With HISS, we obtain for an O vacancy with added F near the interface of monoclinic HfO2(001) on amorphous SiO2 (2.5 Å into the monoclinic HfO2 from interface 1) (remark: one site in one model; not checked against measurements) a passivation reaction energy (negative if exothermic) exchanging atoms with F2 molecules (Fermi level at mid-gap of monoclinic HfO2) of -5.30 eV and a passivation reaction energy (negative if exothermic) from HF, releasing 1/2 H2 (Fermi level at mid-gap of monoclinic HfO2) of -2.26 eV.
Calculations on titanium dioxide(111) (P4_2/mnm, tetragonal) (rutile-type structure, 15.3 Å slab, relaxed in the 1×1 cell, a corrugated cut whose sides interlock by 0.24 Å, with O outermost on both sides, on one of the slab's two faces, for the O atom 2.11 Å below the outermost atom) with DFT (r2SCAN) (remark: may depend on the slab's thickness; the clean faces are a reconstruction, which may need heat to form) yield an outward displacement from the bulk site of 0.01 Å, a lateral displacement from the bulk site of 0.18 Å, a Bader charge of -1.18 e and a shortest O-Ti distance of 1.873 Å.
With hybrid DFT (HSE06), we obtain for the point defect Na_Ga in monoclinic gallium oxide (on the Ga site with 6 O neighbours at a mean 2.00 Å, net spin 1 μB at charge +1 and 0 μB at charge 0) (remark: such values missed their lab check) an emission width at 0 K (electron capture at charge +1) of 0.56 eV.
With HSE06 on r2SCAN geometries, we obtain for an O atom (bonded to 1 In and 2 Ga; 3.34 Å from the defect) at interstitial H (charge -1; as a hydroxyl; nearest metals Zn at 2.4 Å, Ga at 2.4 Å, Ga at 2.4 Å, Ga at 2.5 Å and Ga at 2.7 Å) in amorphous In-Ga-Zn oxide (In:Ga:Zn = 1:4:1) (remark: such values missed their lab check; a learned potential made the glass; metals trap two of the electrons, and in HSE06 such forms are almost never as stable as charge +1; includes a lasting rearrangement of the glass) a quadrupole coupling C_Q of ¹⁷O of 5.76 MHz.